Computed values

[r2SCAN] a-InGaZnO4, O atom (neighbours Ga at 1.79 Å (which has 4 O), Ga at 1.85 Å (3 O), Zn at 1.95 Å (4 O); 3.06 Å from the defect) at an O vacancy holding one H (charge 0; as H on metal; the missing O was bonded to 1 Ga and 2 Zn; nearest metals Zn at 1.8 Å, Ga at 1.9 Å, Zn at 2.0 Å, Zn at 2.7 Å and Zn at 3.3 Å) (remark: a learned potential made the glass; it may ionize in a larger cell; this form is never the stable one in HSE06): atomic s spin population ρ_s in the PAW sphere = 0.009 electrons, p-orbital spin population in the atom's PAW sphere = 0.036 electrons